r²SCAN predicts that an aluminum-for-titanium substitution (Al(Ti)) in anatase titanium dioxide (N↑ − N↓ equivalent to 2 μB at q = +1 and 1 μB at q = 0) (remark: the same atoms are lower as another defect; one charge would lose its carrier to a band; such values missed their lab check) has an energy of the effective phonon mode at charge +1, 1D configuration coordinate for the +1/0 transition of 29 meV, a reorganization energy in charge state 0, from the optimized geometry of charge state +1 of 0.87 eV, a S (q = 0, from the q = +1 geometry) of 17, an energy of the effective phonon mode at charge 0, 1D configuration coordinate for the +1/0 transition of 43 meV and an emission bandwidth at 0 K for electron capture by a center of charge +1 of 0.51 eV.
HSE06 predicts that a Si dangling bond with mixed back-bonding (two C, one N) near nitrided-SiO₂-covered 4H-SiC(11-20) (0.6 Å into the 4H-SiC from interface 1, total charge 0, reaction: Si-H + NH3 → Si-NH2 + H2) (remark: one path at one site in one model; the bonds that change differ from those named; not checked against measurements) has an Ea (forward) of 0.84 eV, a reverse reaction barrier of 1.42 eV and a ΔE = E_final − E_initial of -0.58 eV.
HSE06 ΔSCF on r2SCAN+rVV10 geometries predicts that a Ga atom (in C2H6Ga; bonded to 2 C, and to Cl of the surface) of reacted GaMe3 (split into C2H6ClGa (with Cl from the slab, with no bond to the surface) and CH3 (on Si)) on α-cristobalite SiO2(101) with 4.9 Cl per nm² (coverage 0.61 per nm²) (remark: its lab check passed, but had no case like this; its calibration, in a metal, may not carry over; other products may be lower) has a binding energy Eb of the gallium 2p3/2 level with respect to the vacuum level of the surface without adsorbates (calibrated to one measured line) of 1123.48 eV.
ωB97M-V//r2SCAN+rVV10 predicts that the reaction CaCl2(py)2* + 2 H* (on O) → Ca vacancy holding 2 H + CaCl2(py)2(g) (py = pyridine) at a top Ca atom (originally bonded to 5 O) on clean CaO(100) surface (1.37 nm² supercell) (remark: not checked against measurements; a state may be metastable; crowded by its periodic images) has an energy to desorb the etch product of 3.24 eV.
HSE06 on r2SCAN geometries predicts that an O atom (bonded to 2 In and 2 Zn; 2.94 Å from the defect) at an O vacancy holding two H (charge 0; as two H on metals; the missing O was bonded to 3 In and 1 Zn; nearest metals In at 2.0 Å, In at 2.1 Å, In at 2.4 Å, Zn at 2.7 Å and In at 3.3 Å) in amorphous ternary oxide containing indium and zinc in a mole ratio of 2 to 1 (remark: such values missed their lab check; a learned potential made the glass) has a ¹⁷O quadrupole coupling constant (C_Q) of -3.22 MHz.
r²SCAN predicts that F-43m AlP containing 7.6×10²⁰ cm⁻³ of S_P defects (3.12% of P sites) (ordered neutral dopants, r2SCAN lattice parameters of the pristine host, site symmetry -43m) (remark: not checked against measurements) has an average distance from S to its nearest neighbors of 2.442 Å, a S off-centering distance of 0.00 Å and an average first-nearest-neighbor (1NN) distance at the host site prior to substitution of 2.372 Å.
HSE06 ΔSCF on r2SCAN+rVV10 geometries predicts that an O atom (bonded to C; accepting an H bond from O) of intact adsorbed RuCpEt(CO)2 on hydroxylated monoclinic ZrO₂(-111) surface (4.5 bridging OH/nm²) (coverage 0.75 × 10¹⁴ cm⁻²) (remark: not checked against measurements) has a core-level O 1s binding-energy shift (relative to O bonded to C in gaseous RuCpEt(CO)2) of -0.30 eV.
PBEsol predicts that the band of the symmetric C-H stretch of CH3 bonded to Si (3 modes per cell) at the reacting site after the step SiMe3(NMe2) → SiMe3* + NMe2* on Ru(0001) + 1/4 ML O (hcp hollows, 2×2) (1.0 nm² surface cell) (remark: not checked against measurements; the product may have lower forms) has a per-cell infrared absorption intensity for light polarized normal to the surface of 3.9 km/mol.
r2SCAN ΔSCF on r2SCAN+rVV10 geometries gives an F atom (bonded to 3 In of the surface) of reacted MoF6 (split into F5MoO (with O from the slab, on In) and F (on In)) on hydroxylated bixbyite In₂O₃(111) surface with 3.4 bridging OH groups per nm² (coverage 0.56 × 10¹⁴ cm⁻²) (remark: its lab check passed, but had no case like this; other products may be lower) a binding energy Eb of the fluorine 1s level with respect to the vacuum level of the surface without adsorbates (calibrated to one measured line) of 689.21 eV.
PBEsol on HSE06 geometries predicts that Ti on Hf's site next to Zr on Hf's site in monoclinic HfO2 in P21/c (charge -1, spin 1/2, about C1 symmetry, nucleus: Ti with 7 O at 2.03 to 2.32 Å, part of the defect and with the most spin) has a spin-up minus spin-down electron count in the atom's Voronoi cell of 0.816 electrons.
r²SCAN predicts that titanium aluminide in P4/mmm, tetragonal (CuAu-type (L1₀), relaxed shear in the (111)[1-10] slip system) (remark: run without spin, though a magnetic state lies lower at the highest stress) has a d(Ti–Al) of the most stretched bond at shear strain γ = 17.5% of 3.076 Å, a d(Ti–Al) of the most stretched bond at shear strain γ = 21% of 3.134 Å, a d(Ti–Al) of the most stretched bond at shear strain γ = 22.8% of 3.165 Å and a d(Ti–Al) of the most stretched bond at shear strain γ = 24.5% of 3.196 Å.
r2SCAN+rVV10 predicts that a phosphorus(001) slab in Cmce, orthorhombic (black-phosphorus-type structure, axes a < c < b, 17.9 Å slab, with a stepped cut in a cell of 3.30 × 10.68 Å, for the P atom 2.36 Å below the outermost atom) has a Bader effective charge Q of 0.00 e and a d_min(P-P) of 2.235 Å.
r2SCAN ΔSCF on r2SCAN+rVV10 geometries predicts that a C atom (bonded to 2 H, N and C; one of 2 alike) of intact adsorbed HNEt2 on bare Cu(111) slab (coverage 1.14 × 10¹⁴ cm⁻²) (remark: not checked against measurements) has an initial-state part of the C 1s shift (relative to C bonded to 2 H, N and C in gaseous HNEt2, after adding the adsorbate-free surface's work function) of 1.62 eV.
DD-PBE0 predicts that Cl on O's site in amorphous Ga2O3 (at an O site originally bonded to Ga at 1.81 Å, Ga at 1.89 Å, Ga at 1.90 Å) (remark: a learned potential made the glass; not checked against measurements; one site in one model; includes a lasting rearrangement of the glass) has an O vacancy filling energy relative to ½Cl₂ (q = 0 empty, q = +1 filled, EF at the CBM, negative if exothermic) of 0.01 eV.
r2SCAN+rVV10 gives the tetragonal polymorph of HfO₂ (P42/nmc) with 6.25% of its cations replaced by La, one cation plane normal to the polar phase's b axis being filled before the adjacent one is started, and 1.56% of its O sites left vacant to balance the charge (Hf₃₀La₂O₆₃ periodic cell, no epitaxial constraint, relaxed lattice) (remark: not checked against measurements; the tetragonal cell is distorted, and is tetragonal only on average) a min(apc, bpc, cpc) of 5.109 Å, an intermediate edge length of the pseudocubic cell of 5.126 Å and a longest edge of the pseudocubic cell of 5.148 Å.
r2SCAN+rVV10 gives a surface Pt atom (bonded to 9 Pt, and to O of the adsorbate; level with the adsorbate-free surface's top heavy atom) beside intact adsorbed hexafluoroacetylacetone (enol) on bare Pt(111) slab (coverage 0.94 × 10¹⁴ cm⁻²) a smallest bonded Pt–Pt distance of 2.71 Å, a max. Pt-Pt bond distance of 3.03 Å and a distance from surface Pt to the bonded O atom of the adsorbate of 2.09 Å.
ωB97M-V//r2SCAN+rVV10 gives the reaction O-H* + O-AlEt2* → (O)2AlEt* + C2H6 (later ligand exchange; following O-H* + AlEt3 → O-AlEt2* + C2H6; the grafted Al is bonded to one O and one OH of the surface) on hydroxylated alpha-Al₂O₃ (0001) surface with 15.3 bridging OH groups per square nanometre (1.37 nm² supercell) (remark: not checked against measurements) an energy change of reaction to the separated products at the most favorable site identified of -1.66 eV.
HSE06 predicts that an O vacancy near the interface of Al2O3 on In-terminated InP(001) (3.3 Å into the amorphous Al2O3 from interface 2, the lower cation-terminated (001) face of InP against Al2O3, at a site bonded to 3 Al) (remark: one site in one model; one charge is only metastable; a nearby site is lower; a lower state of another sort isn't counted; includes a wider rearrangement of the stack; a lower structure may be missing; this method missed its lab check; includes rebonding) has an offset ΔQ of the potential energy minima in the configuration coordinate diagram, +2/+1 of 14.3 amu^½ Å.
PBEsol gives In₄NiCa in Cmcm, orthorhombic (remark: not checked against measurements) a total Fermi surface area, summed over both spins of 19.7 Å⁻², a vF (Fermi-surface average) of 8.20 ×10⁵ m/s and a Fermi-level DOS per atom of 0.353 states/(eV atom).
HISS + transition-state theory with a kT/h prefactor predicts that a Ge DB backed by three Ge atoms near the Ge(001)/SiO₂ interface (1.1 Å into the Ge from interface 2, total charge +1, reaction: Ge-H → bare Ge + H in a nearby bond) (remark: one path at one site in one model; a carrier stays in the bands, so the reacting atoms have another charge; not checked against measurements) has a lg(kf/s⁻¹), ZPE-corrected, at 125 °C of -14.9 and a lg(kf/s⁻¹), ZPE-corrected, at 400 °C of -3.3.
HSE06 on r2SCAN geometries predicts that Mg-doped AlAs (F-43m, 6.25% of Al sites substituted, 1.4×10²¹ cm⁻³) (without spin-orbit coupling, periodic arrangement of neutral dopant atoms, undoped bulk r2SCAN cell dimensions) (remark: not checked against measurements) has a Fermi level depth below the valence band maximum (undoped host, rigid-band approximation, same hole concentration) of 0.238 eV and a g(EF) of the undoped host in the rigid-band model at equal hole concentration of 8.6e+21 per eV per cm³.
LAK ΔSCF on r2SCAN geometries gives a Ga atom (with a share of the trapped electrons; neighbours O at 1.85 and 1.87 Å; H at 1.68 Å; nearest metal In at 2.62 Å; 1.59 Å from the defect) at an O vacancy with one H 2.7 Å away (charge -1; as H on metal; the missing O was bonded to 1 In, 1 Ga and 1 Zn; the metals nearest to the vacant site are In at 1.3 Å, Ga at 1.6 Å, Zn at 2.7 Å, In at 3.1 Å and Ga at 3.4 Å) in amorphous phase of InGaZnO₄ (270 K/ps quench) (remark: not checked against measurements; a learned potential made the glass; metals trap two of the electrons, and in HSE06 such forms are almost never as stable as charge +1; without the cell's charged background, about 0.2 eV higher per unit of positive charge) a Ga 2p core-level shift (CLS) from the mean Ga binding energy in the pristine film of -0.31 eV.
optB88-vdW//rev-vdW-DF2 gives Ir(MeCp)(chd) adsorbed on Ir(211) precovered with 7.7 O per nm² (1.82 nm² cell, chd: 1,3-cyclohexadiene) (remark: the same calculation in rev-vdW-DF2 missed its lab check on clean surfaces; an adsorbate's ring lies on the surface, and has nearly left its metal; an adsorbed state may be short-lived) an adsorption energy, with more negative values meaning stronger binding of -2.35 eV.
r2SCAN+rVV10 predicts that the short-circuited Ru(0001)/Pca2_1-HfO₂(111)/Ru(0001) heterostructure (6 cation planes thick, hcp Ru strained to fit the film, abrupt single-domain model, polarization counted from cubic fluorite, polarized from bottom to top, with one O vacancy just under cation plane 2 from the bottom (by its place in the cubic fluorite), on a site that is fourfold in the bulk, one per 45 Å², neutral cell) (remark: not checked against measurements; includes a local reversal of the film's polarization) has a vacancy formation energy E_f (O₂ reference at 0 K, no correction) of 6.52 eV.